Crystal; Symmetry; Theory; Result
ordered Ta0.5Nb0.5IrGe; Pm, monoclinic; DFT-r2SCAN; "electron effective mass perpendicular to the ab plane 0.25 m_e; electron effective mass along the b axis 0.34 m_e; electron effective mass along [100] 0.34 m_e"
Tb2CdGe2; P4/mbm; DFT-r2SCAN; "nearest-neighbour Ge–Ge distance 2.50 Å; shortest Cd–Ge bond length 2.91 Å; shortest Tb–Ge bond length 2.95 Å"
Ta4Co5As5; I-4, tetragonal; DFT-r2SCAN; "∂E_g/∂p 5.0 meV/GPa; computed derivative of the band gap with respect to ln V -0.88 eV; computed dE_g^dir/d ln V -0.99 eV; bulk modulus under hydrostatic loading 176 GPa"
Cd4Al6O12Te; I-43m; DFT-r2SCAN; "∂E_g/∂p 51.7 meV/GPa; computed derivative of the band gap with respect to ln V -5.54 eV; computed dE_g^dir/d ln V -5.68 eV; bulk modulus under hydrostatic loading 107 GPa"
K2FeGeTe4; I-42m; r²SCAN+rVV10; "Fe local moment 3.43 μ_B; Te local moment 0.04 μ_B"
RbTl2U3S8; R3m, rhombohedral; r²SCAN+rVV10; volume 31 Å³ per atom
Ti2CrPt2CuAl2; P-4m2, tetragonal; DFT-r2SCAN; "absolute value of the nuclear quadrupole coupling constant of chromium 4.83 MHz; highest zero-field quadrupole resonance frequency of the Cr nuclei 2.42 MHz; EFG V_zz (Al) -0.92 ×10²¹ V/m²; quadrupole asymmetry parameter for aluminum 0.65; absolute value of the nuclear quadrupole coupling constant of aluminum 3.27 MHz; highest zero-field quadrupole resonance frequency of the Al nuclei 0.918 MHz"
Fe7Ir; P4/mmm, tetragonal; DFT-r2SCAN; "interband part of Im ε(ω) at a photon energy of 3 eV 16; interband part of Im ε(ω) at a photon energy of 5 eV 6.5"
NaCaLuH6; P-6, hexagonal; DFT-r2SCAN; "electron effective mass for density of states calculations 3.4 m_e; 300 K effective density of conduction-band states N_C 1.6e+20 cm⁻³; energy distance from the lowest conduction band to the next 0.65 eV; hole effective mass 1.7 m_e; hole DOS mass m_dh 4.2 m_e; effective valence band density of states (300 K) 2.1e+20 cm⁻³"
Cs3CaCr2Br9; P-3m1; r²SCAN+U+rVV10; volume 32 Å³ per atom
ordered CuSiAs0.5P1.5; C2, monoclinic; DFT-r2SCAN; "interband part of Im ε(ω) at a photon energy of 0.5 eV 47; interband part of Im ε(ω) at a photon energy of 0.75 eV 20; interband part of Im ε(ω) at a photon energy of 1 eV 10; interband part of Im ε(ω) at a photon energy of 1.25 eV 8.8; interband part of Im ε(ω) at a photon energy of 1.5 eV 8.6; interband part of Im ε(ω) at a photon energy of 2 eV 2.7"
Sr2NiPdN; P4/mmm; DFT-r2SCAN; "absolute value of the nuclear quadrupole coupling constant of nickel 9.84 MHz; highest zero-field quadrupole resonance frequency of the Ni nuclei 4.92 MHz; EFG V_zz (N) -2.20 ×10²¹ V/m²; quadrupole asymmetry parameter for nitrogen 0.00; absolute value of the nuclear quadrupole coupling constant of nitrogen 1.09 MHz; highest zero-field quadrupole resonance frequency of the N nuclei 0.816 MHz"
Sb2SeS2; R-3m, rhombohedral; r²SCAN+rVV10; B_0 36 GPa
ZrP2S6; Fdd2; r²SCAN+rVV10; ΔE(VB1–VB2) 0.12 eV
TiRhPt2; P4/mmm, tetragonal; DFT-r2SCAN; "volume-specific absorption cross-section σ_abs/V of a small sphere in H₂O (400–700 nm) 6.2 μm²/μm³; volume-specific absorption cross-section σ_abs/V of a small sphere in H₂O (700–1350 nm) 2.5 μm²/μm³"
CsVAt3; P63/mmc, hexagonal; r²SCAN+rVV10; enthalpy of formation -1.0 eV/atom